Calculated properties

DFT-r2SCAN gives Ca2NiAuN in P4/mmm a computed energy gap of 0.00 eV. DFT-PBEsol gives K2NaBi in P63/mmc (-3% biaxial strain in the (0001) plane) a computed energy gap of 0.00 eV. GW (G₀W₀@HSE06) gives TaO2H in R3m a computed energy gap of 4.78 eV. DFT-HSE06 gives tetragonal K₂BiOF₅ in I4mm a computed energy gap of 3.97 eV. DFT-HSE06 gives Y2C3N6 in C2/m (+1.2% biaxial strain in the (001) plane) a computed energy gap of 3.65 eV. DFT-HSE06 gives Cs2Rb2CdP2 in R-3m (on the lattice of Cs2K2CdP2) a computed energy gap of 1.37 eV. DFT-PBEsol predicts that rhombohedral MgHg₃S₃Se in R3m (on the lattice of CdHg3S3Se) has a computed energy gap of 0.00 eV. DFT-HSE06 predicts that tetragonal strontium hafnate (-1.5% biaxial strain in the (110) plane) has a computed energy gap of 5.68 eV. When unstrained SrHfO3 (cubic perovskite, Pm-3m) is measured, the band gap is 6.1 eV. DFT-HSE06 predicts that Ca3In2As4 in C2/m has a computed energy gap of 1.03 eV. r²SCAN0+SOC gives rhombohedral In₃Al₂Sb₂As₃ in R3m (-1% uniaxial strain along [1-100]) a computed energy gap of 0.86 eV. DFT-PBEsol predicts that rhombohedral BaTa₂As₂O₁₁ in R-3m (-1.2% biaxial strain in the (11-20) plane) has a computed energy gap of 2.78 eV. DFT (LDA) gives CrB-type tantalum monoboride (+0.8% biaxial strain in the (001) plane) a computed energy gap of 0.00 eV. When unstrained TaB (Cmcm) is measured, the band gap is 0 eV (a metal, no gap). SCAN0 predicts that HfZrO4 in P-4m2 (+3% shear strain between [001] and [110]) has a computed energy gap of 7.11 eV. GAM gives NbIr3 in P63/mmc a computed energy gap of 0.00 eV. HSE12s predicts that monoclinic LiSe₈ in C2 has a computed energy gap of 0.00 eV. r²SCAN+rVV10 gives rhombohedral H₆O₂ICl in R3m (-3% biaxial strain in the (0001) plane) a computed energy gap of 5.04 eV.